Formula & Symmetry & Case & Functional & Remark & Result \\
\hline
arsenopyrite-type FeSSb & - & - & HSE06 & - & computed VBM–CBM gap 1.38 eV \\
orthorhombic Fe$_{5}$NiPdPt & Pmm2, orthorhombic & neutral Ni vacancy defect (VNi), cell size N$_{atoms}$ = 32 & r2SCAN & - & spin polarization near the Fermi level -63.31 %; net spin magnetic moment per cell 65.11 μB; largest local magnetic moment (spin contribution) 3.177 μB \\
(100)-oriented orthorhombic ClI$_{4}$Rb$_{5}$ surface & Immm, orthorhombic & 10.0 Å thick film & PBEsol & - & γ$_{surf}$ 0.18 J/m2 \\
(001)-oriented orthorhombic Mo$_{2}$TaTi surface & Cmcm, orthorhombic & 4.5 Å thick film & PBEsol & - & γ$_{surf}$ 2.70 J/m2 \\
(001)-oriented monoclinic CrNbTe$_{5}$ surface & P2$_{1}$/m, monoclinic & 20.1 Å thick film & HSE06 & - & net magnetic moment μ 0.42 μB per atom \\
beta-molybdenum diboride & R$\bar{3}$m, rhombohedral & Ga-on-Mo substitution (GaMo), 1 out of 8 & BEEF-vdW & - & energy of substitution 3.34 eV \\
(001)-oriented monoclinic Au$_{2}$CuSn$_{4}$ surface & C2/m, monoclinic & 5.9 Å thick film & HSE12 & doubtful & E$_{vac}$ − E$_{F}$ 4.25 eV \\
SrSn2Se3 & P-3m1 & (10-10) surface, 7.4 Å film & r2SCAN & - & computed VBM–CBM gap 0.64 eV \\
ZrAuZn2 & F-43m & (110) surface, 9.1 Å film & HSE06 & doubtful: it includes the strain energy of another functional's geometry & γ$_{surf}$ 1.25 J/m2 \\
Sc2PTe2 & R-3m & - & r2SCAN+D3(BJ) & - & DOS within ~0.2 eV of E$_{F}$ 0.457 states/eV per atom \\
tetragonal Al$_{2}$ScSi & I$\bar{4}$m2, tetragonal & - & r2SCAN+D3(BJ) & - & ΔH$_{f}$ -0.42 eV/atom \\
triclinic Ca$_{3}$Cu$_{8}$Ga$_{3}$ & P$\bar{1}$, triclinic & Hf-on-Ca substitution (HfCa) (15-fold site), 1 out of 6 & PBEsol & - & DOS within ~0.4 eV of E$_{F}$ 0.435 states/eV per atom \\
monoclinic Au$_{2}$GeMgS$_{3}$Se & Cm, monoclinic & - & r2SCAN & - & volume per atom 23.1 Å³/atom \\
monoclinic Fe$_{5}$Ga$_{7}$Sc & Cm, monoclinic & neutral Fe vacancy defect (VFe) (next to 4 Fe and 6 Ga), relative to the pure elements, supercell of 26 atoms & MACE-MPA-0 (machine-learned potential) & - & ΔE$_{f}$ 1.47 eV \\
monoclinic Bi$_{2}$In$_{3}$S$_{6}$Sb & Cm, monoclinic & - & r2SCAN+rVV10+SOC & doubtful & reciprocal of the direction-averaged inverse hole effective mass 0.230 m_e \\
cubic NZn$_{3}$Zr$_{3}$ & Fd$\bar{3}$m, cubic & - & AM05 & doubtful: it includes the strain energy of another functional's geometry & ΔH$_{f}$ -0.81 eV/atom \\
orthorhombic C$_{4}$GeS$_{2}$SiTi$_{8}$ & Imm2, orthorhombic & - & r2SCAN & - & DOS within ~0.4 eV of E$_{F}$ 0.365 states/eV per atom; excess enthalpy over a mechanical mixture of P$\bar{6}$m2 Ti$_{4}$SiC$_{2}$S and P$\bar{6}$m2 Ti$_{4}$GeC$_{2}$S 0.839 meV per atom \\
monoclinic Ca$_{2}$N$_{5}$W$_{2}$ & C2/m, monoclinic & - & PET-MAD-S 1.6 (machine-learned potential) & - & lowest zone-center optical phonon frequency (negative if imaginary) -99.39 1/cm \\
tetragonal Pd$_{5}$SbSc & P4/mmm, tetragonal & neutral antisite Sc on the Sb sublattice (ScSb), cell size N$_{atoms}$ = 28 & r2SCAN & - & DOS within ~0.4 eV of E$_{F}$ 0.245 states/eV per atom \\
(001)-oriented tetragonal Pd$_{4}$Ti surface & I4/m, tetragonal & 3.8 Å thick film & LDA & doubtful: it includes the strain energy of another functional's geometry & γ$_{surf}$ 2.24 J/m2 \\
trigonal Ge$_{4}$Si$_{3}$Sn$_{5}$ & P3m1, trigonal & Mn-on-Si substitution (MnSi) (next to 3 Ge and 1 Sn), 1 out of 9 & LDA & doubtful: the moment doesn't fit the electron count, so bands are partly filled on this k-mesh & net spin magnetic moment per cell 3.223 μB; largest local magnetic moment (spin contribution) 3.086 μB \\
β-trisilicon tetranitride & - & Ag-on-Si substitution (AgSi), 1 out of 18 & r2SCAN & - & net spin magnetic moment per cell 3 μB; largest local magnetic moment (spin contribution) 0.626 μB \\
(001)-oriented orthorhombic Ga$_{4}$LaSc$_{2}$ surface & Immm, orthorhombic & 8.8 Å thick film & vdW-DF-C09 & - & DOS within ~0.2 eV of E$_{F}$ 0.542 states/eV per atom \\
tetragonal Pd$_{2}$PtZr & P4/mmm, tetragonal & neutral Pt vacancy defect (VPt), relative to the pure elements, supercell of 32 atoms & r2SCAN & - & ΔE$_{f}$ 2.76 eV \\